Calculated properties

[hybrid DFT (HSE06)] rhombohedral SrNiAu2 (#160): lowest optical phonon at the zone centre (negative if imaginary) = 59.03 cm⁻¹
[r2SCAN+D3(BJ)] rhombohedral KNbO3 (R3m), -2% biaxial strain in the (11-20) plane: lowest optical phonon at the zone centre (negative if imaginary) = 84.26 cm⁻¹, mean electronic relative permittivity = 5.122, long-wavelength refractive index (mean over directions) = 2.263 [lab value: unstrained KNbO3 (Amm2): electronic permittivity 4.69, refractive index 2.3]
[DFT (r2SCAN)] Ga4CO4 (I-4): lowest optical phonon at the zone centre (negative if imaginary) = 157.9 cm⁻¹
[SevenNet-l3i5 (machine-learned potential)] tetragonal Zn4SSe2Te (#123): lowest optical phonon at the zone centre (negative if imaginary) = -120.4 cm⁻¹
[DFT (PBEsol)] cubic NbAgNi4 (#216): lowest optical phonon at the zone centre (negative if imaginary) = 106.0 cm⁻¹
[Stillinger-Weber (force field)] Cd5ZnS2Te4 (P3m1): lowest optical phonon at the zone centre (negative if imaginary) = 29.58 cm⁻¹
[DFT (PBEsol)] tetragonal AlB3N4 (#115), uniaxially strained by -1.5% along [110]: lowest optical phonon at the zone centre (negative if imaginary) = 271.2 cm⁻¹, mean lattice thermal conductivity at 300 K = 241.2 W/(m K), lattice thermal conductivity across the c axis at 300 K = 283.9 W/(m K), lattice thermal conductivity along the c axis at 300 K = 155.6 W/(m K), mean lattice thermal conductivity at 300 K with a single isotope of each element = 267.4 W/(m K)
[DFT (LDA)] C2HgN2S2 (C2/m): lowest optical phonon at the zone centre (negative if imaginary) = 25.42 cm⁻¹
[PET-OMAD-S (machine-learned potential)] monoclinic SrYScTe4 (#10): lowest optical phonon at the zone centre (negative if imaginary) = 46.57 cm⁻¹
[hybrid DFT (HSE06)] hexagonal Sn2S (#194): lowest optical phonon at the zone centre (negative if imaginary) = -30.85 cm⁻¹
[PET-OMat-S (machine-learned potential)] orthorhombic ZnGa2PbN4 (#25): lowest optical phonon at the zone centre (negative if imaginary) = 89.62 cm⁻¹, mean lattice thermal conductivity at 300 K = 29.94 W/(m K), mean lattice thermal conductivity at 300 K with a single isotope of each element = 32.41 W/(m K)
[hybrid DFT (HSE06)] CdSe (Fm-3m), +2% biaxial strain in the (001) plane: lowest optical phonon at the zone centre (negative if imaginary) = 40.33 cm⁻¹
[DFT (r2SCAN)] Al4P3As (Amm2): lowest optical phonon at the zone centre (negative if imaginary) = 93.16 cm⁻¹, mean lattice thermal conductivity at 300 K = 59.23 W/(m K), mean lattice thermal conductivity at 300 K with a single isotope of each element = 59.23 W/(m K)
[DFT (r2SCAN)] tetragonal Hg2OTe (#122): lowest optical phonon at the zone centre (negative if imaginary) = 14.56 cm⁻¹
[PET-OMat-S (machine-learned potential)] V2Fe (P-3m1), on the lattice of V2Ru: lowest optical phonon at the zone centre (negative if imaginary) = 189.9 cm⁻¹
[DFT (PBEsol)] L21 TiRu2Al: lowest optical phonon at the zone centre (negative if imaginary) = 190.8 cm⁻¹